Computed values

Calculations on a Ga2AgLiTe4(1 0 0) slab (I-4) with DFT-r2SCAN yield a surface energy of 0.4 J m⁻².

With DFT-r2SCAN, we obtain for the (210) surface of La4Cu (I4/m) a surface energy of 0.8 J m⁻².

Calculations on a Cr2V3B6(1 1 1) slab (Cmmm) (without spin polarization) with DFT-PBEsol yield a surface energy of 3.3 J m⁻².

With DFT-r2SCAN, we obtain for a Rh2HfSc(1 0 1) slab (I4/mmm) a surface energy of 1.8 J m⁻².

With r²SCAN+rVV10, we obtain for the (211) surface of CdZnSn2As4 (I-4) a surface energy of 0.8 J m⁻².

With r²SCAN+U, we obtain for a (11-23)-oriented surface of copper(III) oxide (Cu2O3) (R-3c) a surface energy of 1.0 J m⁻².

Calculations on a Cu4LaSr2O8(1 5 1) slab (Cmmm) with DFT-r2SCAN yield a surface energy of 0.9 J m⁻².

With r²SCAN+rVV10, we obtain for a Ni4RbAs3(1 0 2) slab (P4/mmm) (without spin polarization) a surface energy of 0.7 J m⁻².

With DFT-r2SCAN, we obtain for an OsPS(0 0 1) slab (P21/c) a surface energy of 1.5 J m⁻².

Calculations on an InCdPS(11-20) slab (R3m) with DFT-r2SCAN yield a surface energy of 0.6 J m⁻².

With DFT-r2SCAN, we obtain for the (201) surface of Hf3P (P42/n) a surface energy of 2.1 J m⁻².

Calculations on a (1 1 0)-oriented surface of cadmium silicon phosphide (CdSiP2) (I-42d) with r²SCAN+rVV10 yield a surface energy of 0.9 J m⁻².